formula; symmetry; method; remark; result
Bi₂TaNbO₈; P2; r²SCANh; -; median energy of optical transitions 7.404 eV
SnC₂N₄; Pn3̄m; B3PW91; -; median energy of optical transitions 9.171 eV
Ag₂CdSiS₄; Pmn2₁; HSE06; -; median energy of optical transitions 7.064 eV
silica; P1; TASK; -; median energy of optical transitions 16.81 eV
RuAl₃; P4₂/mnm; r²SCAN; -; median energy of optical transitions 3.114 eV
Ag2ZnZrSe4; Fmm2; SG4; -; median energy of optical transitions 3.716 eV
In₂AlAsSb₂; P1; HSE06; -; median energy of optical transitions 3.805 eV
LaAgS₂O₈; P3̄m1; r²SCAN; -; median energy of optical transitions 11.58 eV
FeRuAl₆; Pmn2₁; B1WC; -; median energy of optical transitions 3.714 eV
Cs₃TlCd₂Ti₂O₈; P4̄; HSE06; -; median energy of optical transitions 9.200 eV
Ba₃SiS₄O; R3m; HSE06; -; "median energy of optical transitions 7.756 eV; mixing enthalpy with respect to P4̄3m Ba₃SiO₅ and P4̄3m Ba₃SiS₅ -22.82 meV atom⁻¹"
Ba₂Au₄SiGeS₄Se₄; P2; PBEsol; -; "median energy of optical transitions 4.485 eV; mixing enthalpy with respect to P21212 BaAu₂GeS₂Se₂ and P21212 BaAu₂SiS₂Se₂ 0.464 meV atom⁻¹; hole effective mass (harmonic mean over directions) 0.367 mₑ"
CaH₄O₂Br₂; C2/m; HSE06+BSE; -; median energy of optical transitions 7.592 eV
CoSb2-type rhodium diphosphide; -; GW (G₀W₀@r²SCAN); -; median energy of optical transitions 4.048 eV
SiSbTe₃; R3̄; r²SCAN+D3(BJ); -; median energy of optical transitions 2.682 eV
AuAgF₆; R3̄; r²SCAN; -; median energy of optical transitions 1.016 eV
MoSSe; Pnnm; TASK; -; median energy of optical transitions 4.336 eV
Sr2SnS3; C2/c; LAK; -; median energy of optical transitions 5.069 eV
Ag₃PSe₄; I4̄2m; M06-SX; -; median energy of optical transitions 4.989 eV
tetragonal perovskite lead titanate; -; QSGW; -; median energy of optical transitions 8.934 eV
rutile SnO2; P42/mnm; PBEsol; -; median energy of optical transitions 8.117 eV
zinc silicate-II; -; DD-PBE0; -; median energy of optical transitions 14.36 eV
lead hafnate; R3̄c; ωB97X; doubtful: the step to a band edge, which was taken from another method's bands, may not hold here; median energy of optical transitions 12.65 eV
NaTePO₅; P1̄; LC-ωPBE; -; median energy of optical transitions 16.63 eV
ordered SrTe₁.₅Se₁.₅; Cm; B3LYP; -; median energy of optical transitions 4.174 eV
ZrTiSi₂O₈; I4̄m2; LAK; -; median energy of optical transitions 8.361 eV
Ga₂SeSTe; Cc; MS-PBEl; -; median energy of optical transitions 5.252 eV
Pb₈Se₃Te₂S₃; P2/m; HSE12; -; median energy of optical transitions 3.136 eV
kesterite-type copper zinc germanium sulfide; -; r²SCAN; -; median energy of optical transitions 5.123 eV
Zr₂MoW₃O₁₆; P1; HSE06; -; median energy of optical transitions 8.677 eV
MgGa2SnN4; Pmm2; SCAN; -; median energy of optical transitions 6.751 eV
lanthanum(III) tungstate; C2/c; r²SCAN; -; median energy of optical transitions 8.437 eV